Si4GeC3 [Cm, No. 8] was studied in DFT-LDA (remark: doubtful: it includes the strain energy of another functional's geometry), where its energy of mixing ΔE_mix (reference states: SiGe and SiC, both in space group C2/m) equals 105.0 meV atom⁻¹. Si2GeC [C2/m, No. 12] was studied in r²SCAN+SOC (remark: doubtful: it includes the strain energy of another functional's geometry), where its energy of mixing ΔE_mix (reference states: SiGe and SiC, both in space group C2/m) equals 110.5 meV atom⁻¹. Si4Ge3C [Cm, No. 8] was studied in DFT-LDA (remark: doubtful: it includes the strain energy of another functional's geometry), where its energy of mixing ΔE_mix (reference states: SiGe and SiC, both in space group C2/m) equals 152.3 meV atom⁻¹.